Calculated properties

CsCl-type NiAl Σ3 (112)[1-10] symmetric tilt boundary with Ag replacing Ni, 2.49 at/nm² of solute
functional: r2SCAN + Landauer transport
remark: this method missed its lab check on pure metals' clean boundaries; may not be converged
solute contribution to the specific grain boundary resistance: 0.010 fΩ m²
resistance-area product: 0.301 fΩ m²
mean electron reflection probability: 23.9 %
ballistic Landauer conductance per unit area: 0.7967 ×10¹⁵ S/m²